Task: estimate the r²SCAN, harmonic result for cubic HoNiBi (F-43m) (element: Ni).
Answer: r2SCAN rms vibrational amplitude of Ni per Cartesian direction at 298 K 0.084 Å